First-principles data

When an ordered monolayer of the alcohol C4H10O (R-OH → RO* + H*, R = butyl, H* on a surface anion) on bare AlN(10-10) (2.59 molecules per nm², 2 per cell) is calculated with rev-vdW-DF2 (remark: this kind of calculation missed its lab check), the molecular layer thickness, taken as the vertical distance from the uncoated surface's top atom to the layer's top atom, H not counted is 3.1 Å.